DFT results

Within LAK on r²SCAN geometries, a Ga atom (bonded to 4 O at 1.78 to 1.96 Å) in low-density amorphous structure of InGaZnO4 at 4.75 grams per cubic centimetre (pristine, quenched model 6) (remark: such values missed their lab check; a learned potential made the glass) is found to have a quadrupole coupling C_Q of ⁷¹Ga of -27.9 MHz.